Ta$_5$VC$_3$ (P3m1), neutral Ta monovacancy ($\mathrm{v_{Ta}}$) (site 1 of 5), cell size N$_{atoms}$ = 36 by DFT (r2SCAN) → average DOS within approximately ±0.4 eV of the Fermi level 0.390 states/eV per atom